an adatom of W on free-standing monolayer WSe2 (2H) under 2% biaxial compression / r²SCAN+rVV10 / equilibrium charge state at midgap 0.00 e
W substitutional at the Te site of freestanding single-layer 2H-MoTe2 / rev-vdW-DF2 / equilibrium charge state at midgap 0.00 e
interstitial Al inside the layer in free-standing monolayer 2H-MoSe2 / r²SCAN+rVV10 (remark: its charges may be different centres) / equilibrium charge state at midgap 0.00 e
Mg substitutional at the S site of freestanding single-layer 2H-MoS2 / rev-vdW-DF2 / equilibrium charge state at midgap 0.00 e